Simulation summary

Task: estimate the PBEsol result for structure no. 727910 of silicon in the +2 charge state, with addition of 1 carbon, 1 phosphorus and 1 hydrogen and removal of 1 silicon atom(s).
Answer: energy change from the start -2.31 eV